Task: estimate the PBEsol (partly with r²SCAN force constants) + T-matrix and Boltzmann transport result for Pt at an interstitial site in 4H-SiC [P6_3mc] (4H phase, neutral defect, orientational average) (remark: the same calculation in r2SCAN missed its lab check; rough, as it's largely extrapolated to long waves; from a small supercell, whose images affect the defect strongly).
Answer: κ_lat(300 K) at a defect concentration of 1×10²¹ cm⁻³ 24.6 W m⁻¹ K⁻¹